First-principles data

## O17Pb15Ti in I4mm
r2SCAN meta-GGA results
ρ_calc: 8.70 g/cm3
formation energy with respect to competing phases: 7 meV atom⁻¹
E_coh per atom: 4.32 eV per atom

## CdNPr3 in I4/mcm, spin-paired calculation
r2SCAN meta-GGA results
average volume per atom: 26 Å^3/atom

## Hf3Te in I-4
r2SCAN meta-GGA results
total magnetic moment per atom: 0.0 μ_B/atom

## Mg2NSb in P63/mmc
r2SCAN+rVV10 results
average volume per atom: 17 Å^3/atom